Calculated properties

r²SCAN predicts that Mg2Pd8Ga (C2/m, #12) has a C_abs/V of a small sphere in water (400–700 nm) of 19 μm²/μm³ and a C_abs/V of a small sphere in water (700–1350 nm) of 4.8 μm²/μm³.
r²SCAN gives Er2Al3Ge4 (Cmce, #64) a C_abs/V of a small sphere in water (400–700 nm) of 9.0 μm²/μm³ and a C_abs/V of a small sphere in water (700–1350 nm) of 2.9 μm²/μm³.
r²SCAN predicts that WPd6Zn (P4/mmm, #123) has a C_abs/V of a small sphere in water (400–700 nm) of 8.6 μm²/μm³ and a C_abs/V of a small sphere in water (700–1350 nm) of 2.8 μm²/μm³.
r²SCAN predicts that TiNb3Ga4 (Pmn21, #31) has a C_abs/V of a small sphere in water (400–700 nm) of 12 μm²/μm³ and a C_abs/V of a small sphere in water (700–1350 nm) of 4.6 μm²/μm³.
r²SCAN predicts that Ti2RuPt5 (Pbam, #55) has a C_abs/V of a small sphere in water (400–700 nm) of 6.0 μm²/μm³ and a C_abs/V of a small sphere in water (700–1350 nm) of 2.8 μm²/μm³.
r²SCAN predicts that RhPdGe (Pnma) has a C_abs/V of a small sphere in water (400–700 nm) of 16 μm²/μm³ and a C_abs/V of a small sphere in water (700–1350 nm) of 5.5 μm²/μm³.
r²SCAN+rVV10 gives Sr2La4Bi3N2 (I4/mmm, #139) a C_abs/V of a small sphere in water (400–700 nm) of 7.7 μm²/μm³ and a C_abs/V of a small sphere in water (700–1350 nm) of 2.8 μm²/μm³.
r²SCAN predicts that RhIrGa2 (P4/mmm) has a C_abs/V of a small sphere in water (400–700 nm) of 14 μm²/μm³ and a C_abs/V of a small sphere in water (700–1350 nm) of 6.9 μm²/μm³.
r²SCAN predicts that HfNi3Ga2 (P63/mmc, #194) has a C_abs/V of a small sphere in water (400–700 nm) of 16 μm²/μm³ and a C_abs/V of a small sphere in water (700–1350 nm) of 7.4 μm²/μm³.
r²SCAN predicts that Ca2Ni4InSn3 (P-4m2, #115) has a C_abs/V of a small sphere in water (400–700 nm) of 28 μm²/μm³ and a C_abs/V of a small sphere in water (700–1350 nm) of 6.5 μm²/μm³.
r²SCAN gives CaPd2Zn9 (I41/amd) a C_abs/V of a small sphere in water (400–700 nm) of 18 μm²/μm³ and a C_abs/V of a small sphere in water (700–1350 nm) of 3.1 μm²/μm³.
r²SCAN predicts that Nb3RuIr2 (Cmmm, #65) has a C_abs/V of a small sphere in water (400–700 nm) of 7.7 μm²/μm³ and a C_abs/V of a small sphere in water (700–1350 nm) of 6.2 μm²/μm³.
r²SCAN predicts that TaV2P (Cmcm) has a C_abs/V of a small sphere in water (400–700 nm) of 12 μm²/μm³ and a C_abs/V of a small sphere in water (700–1350 nm) of 4.5 μm²/μm³.
r²SCAN gives Y8C3Se4S (R-3m, #166) a C_abs/V of a small sphere in water (400–700 nm) of 13 μm²/μm³ and a C_abs/V of a small sphere in water (700–1350 nm) of 11 μm²/μm³.
r²SCAN predicts that La3Ni6Ga2 (Im-3m) has a C_abs/V of a small sphere in water (400–700 nm) of 16 μm²/μm³ and a C_abs/V of a small sphere in water (700–1350 nm) of 3.7 μm²/μm³.
r²SCAN predicts that Ca4SiAs (P4/mmm, #123) has a C_abs/V of a small sphere in water (400–700 nm) of 9.3 μm²/μm³ and a C_abs/V of a small sphere in water (700–1350 nm) of 2.4 μm²/μm³.